DFT results

formula; space group; system; theory; remark; result
free-standing (01-12)-cut membrane of corundum-structured Al2O3 (R-3c) comprising 6 cationic layers; -; hkl relative to a 4.8 Å × 4.8 Å × 13.0 Å cell, unpassivated; r²SCAN+rVV10; not checked against measurements; "surface energy (mean of both faces) 2.19 J/m2; energy relative to the bulk α (corundum, R-3c) phase 553.9 meV per cation; magnitude of the difference between its faces' vacuum levels 0.01 eV"
a free-standing (100) film of 2 cation layers cut from polar orthorhombic (Pca21) ZrO2; -; polar axis c, with 2 × (O replaced by 2 F) on each face per 26 Å² cell; HSE06 on r²SCAN+rVV10 geometries; not checked against measurements; "surface energy (mean of both faces, relative to the crystal and free HF and H2O at 0 K) -1.11 J/m2; energy relative to the bulk monoclinic (P21/c) phase and free HF and H2O at 0 K -825.9 meV per cation; energy of the crystal that it was cut from relative to the bulk monoclinic (P21/c) phase 62.7 meV per cation; magnitude of the difference between its faces' vacuum levels 0.00 eV"
a free-standing (001) film of 12 cation layers cut from polar orthorhombic (Pca21) HfO2; -; polar axis c, with 1 × (OH⁻ added on the positive face and H⁺ added on the negative face) per 26 Å² cell; r²SCAN+rVV10; not checked against measurements; "surface energy (mean of both faces, relative to the crystal and free H2O at 0 K) 1.57 J/m2; energy relative to the bulk monoclinic (P21/c) phase and free H2O at 0 K 259.4 meV per cation; energy of the crystal that it was cut from relative to the bulk monoclinic (P21/c) phase 44.8 meV per cation"
a free-standing (100) film of 6 cation layers cut from cubic (fluorite, Fm-3m) CeO2; -; bare; one-shot HSE06 on r²SCAN+rVV10 orbitals and geometries; not checked against measurements; "surface energy (mean of both faces) 1.51 J/m2; energy relative to the bulk cubic (fluorite, Fm-3m) phase 462.6 meV per cation"
ScSi; Cmcm, orthorhombic; (0 1 0) facet, outer planes as cut: Si/Si/Sc/Sc at depths of 0.0/1.6/2.2/4.4 Å, axes: 4.0 × 9.9 × 3.7 Å; r²SCAN+rVV10//rev-vdW-DF2; not checked against measurements; surface energy (at mid-range chemical potentials) 2.78 J/m2
RuAl; Pm-3m, cubic; (1 1 1) facet, outer planes as cut: Ru/Al/Ru/Al at depths of 0.0/0.9/1.7/2.6 Å; r²SCAN+rVV10//rev-vdW-DF2; not checked against measurements; surface energy (at mid-range chemical potentials) 3.65 J/m2
free-standing (001)-oriented anatase TiO2 film (I41/amd, 6 cation layers thick); -; 2 by 2 cell, each surface having taken up 6 HF for every 57 Å²; r²SCAN on r²SCAN+rVV10 geometries; not checked against measurements; "surface energy (mean of both faces, relative to the crystal and free HF at 0 K) -1.24 J/m2; energy change from the bare film (per HF taken up, negative if favorable) -1.430 eV"
TiSi; Pnma, orthorhombic; (1 0 1) facet, outer planes as cut: Si/TiSi/Ti/Ti at depths of 0.0/0.4/1.4/1.8 Å, axes: 6.5 × 3.6 × 5.0 Å; RPBE//rev-vdW-DF2; not checked against measurements; surface energy 2.19 J/m2
free-standing wurtzite (P6_3mc) GaN(0001) slab with 3 cation layers; -; adsorption of OH⁻ at the positive polar face and H⁺ at the opposite face, each at an areal density of 3 per 35 Å², 2×2 cell; one-shot HSE06 on r²SCAN+rVV10 orbitals and geometries; not checked against measurements; "surface energy (mean of both faces, relative to the crystal and free H2O at 0 K) 0.23 J/m2; energy relative to the bulk wurtzite (P63mc) phase and free H2O at 0 K 84.0 meV per cation"
free-standing (11-20)-cut membrane of corundum-structured Ga2O3 (R-3c) comprising 5 cationic layers; -; hkl relative to a 5.0 Å × 5.0 Å × 13.4 Å cell, unpassivated; one-shot HSE06 on r²SCAN+rVV10 orbitals and geometries; not checked against measurements; "surface energy (mean of both faces) 1.42 J/m2; energy relative to the bulk β (C2/m) phase 414.8 meV per cation; energy of the crystal that it was cut from relative to the bulk β (C2/m) phase 72.4 meV per cation"
isolated slab with 6 metal-atom layers built from bulk P21/c Hf0.5Zr0.5O2 in the (010) orientation; -; alternating Hf and Zr planes, 1 O per surface per 27 Å² cell replaced by 2 Cl each; HSE06 on r²SCAN+rVV10 geometries; not checked against measurements; "surface energy (mean of both faces, relative to the crystal and free HCl and H2O at 0 K) 1.07 J/m2; energy relative to the bulk monoclinic (P21/c) phase and free HCl and H2O at 0 K 295.7 meV per cation; energy change from the bare film (per O replaced by 2 Cl, taking up HCl and giving off H2O, negative if favorable) -0.472 eV; magnitude of the difference between its faces' vacuum levels 0.47 eV; change in ionisation energy from the bare film (from the bulk band edge, mean of both faces) 0.16 eV"
TiN; Fm-3m, cubic; (3 3 1) facet, unreconstructed stepped surface with N-terminated (111) terraces, edge termination ranked second in stability by PBEsol at midpoint chemical potentials, minimum coordination number 2 (on N), N-enriched by 0.33 atoms per period vs. bulk and terraces; PBEsol; "not checked against measurements; may include a rearrangement that the flat terrace's cell can't make"; surface energy (chemical potentials midway between the pure elements' limits) 5.44 J/m2
ZrSi2; Cmcm; (011) surface, outer planes as cut: Si/Zr/Si2/Zr at depths of 0.0/0.2/0.7/1.2 Å, axes: 3.7 × 14.8 × 3.7 Å; RPBE//rev-vdW-DF2; "not checked against measurements; the surface reconstructs far from this termination"; surface energy 1.70 J/m2
NiSi; Pnma, orthorhombic; (1 0 1) facet, outer planes as cut: Si/Ni/Ni/Ni2 at depths of 0.0/0.1/0.2/1.6 Å, axes: 5.2 × 3.4 × 5.6 Å; optB88-vdW//rev-vdW-DF2; not checked against measurements; surface energy (at mid-range chemical potentials) 2.23 J/m2
Pt2Si; I4/mmm, tetragonal; (2 1 1) facet, outer planes as cut: Pt/Pt/Si/Pt at depths of 0.0/0.8/1.3/1.7 Å, axes: 4.0 × 4.0 × 6.0 Å; rev-vdW-DF2; not checked against measurements; "surface energy (at mid-range chemical potentials) 2.04 J/m2; surface energy (Si-poor limit) 1.83 J/m2; surface energy (Si-rich limit) 2.25 J/m2"
free-standing rock-salt (Fm-3m) ZnO(100) slab with 8 cation layers; -; adsorbate-free; r²SCAN+rVV10; not checked against measurements; "surface energy (mean of both faces) 1.08 J/m2; energy relative to the bulk wurtzite (P63mc) phase 301.3 meV per cation; energy of the crystal that it was cut from relative to the bulk wurtzite (P63mc) phase 148.0 meV per cation; magnitude of the difference between its faces' vacuum levels 0.00 eV"
Ir; Fm-3m, cubic; (5 5 3) facet, non-reconstructed, misoriented from the (111) plane; PBEsol; not checked against measurements; surface energy 2.98 J/m2
a free-standing (100) film of 6 cation layers cut from α-PbO2-type (Pbcn) SnO2; -; indexed on a 4.7 × 5.7 × 5.2 Å cell, with 2 HF taken up on each face per 30 Å² cell; one-shot HSE06 on r²SCAN+rVV10 orbitals and geometries; not checked against measurements; "surface energy (mean of both faces, relative to the crystal and free HF at 0 K) -0.58 J/m2; energy relative to the bulk rutile (P42/mnm) phase and free HF at 0 K -122.1 meV per cation; energy of the crystal that it was cut from relative to the bulk rutile (P42/mnm) phase 59.5 meV per cation; energy change from the bare film (per HF taken up, negative if favorable) -2.227 eV"
free-standing rock-salt (Fm-3m) MgO(210) slab with 16 cation layers; -; 2 by 1 cell, each surface having taken up 2 HF for every 39 Å²; r²SCAN+rVV10; not checked against measurements; "surface energy (mean of both faces, relative to the crystal and free HF at 0 K) -0.26 J/m2; energy relative to the bulk rock salt (Fm-3m) phase and free HF at 0 K -40.3 meV per cation; energy change from the bare film (per HF taken up, negative if favorable) -2.842 eV"